{"compound": "Cl/Si(100)-(2×1) with Cl-Si-Si-Cl dimers", "system": "etch step (*Si)2(*SiCl)SiCl + HCl(g) → (*Si)2SiCl2 + *SiHCl (HCl breaking the Si-Si dimer bond; biaxially strained by +2%), supercell cross-section 1.23 nm²", "method": "r²SCAN+rVV10", "remark": "not checked against measurements", "initial-state adsorption energy Ead (negative for binding) [eV]": -0.16, "reaction energy from separated reactants to product [eV]": -0.34}
{"compound": "hydroxylated (101) surface of α-cristobalite SiO₂, 4.9 OH nm⁻², all single silanols", "system": "reaction O-H* + SiH2(NEt2)2 → O-SiH2(NEt2)* + HNEt2 (first ligand exchange), periodic surface cell, 1.63 nm²", "method": "ωB97M-V//r²SCAN+rVV10 with a CCSD(T) cluster correction", "remark": "not checked against measurements", "pre-reaction adsorption energy, negative when bound [eV]": -1.04, "energy of the separated products relative to the separated reactants [eV]": -1.04, "energy of the adsorbed products relative to the separated reactants, before desorption [eV]": -1.48, "desorption energy E_des (gaseous product) [eV]": 0.45}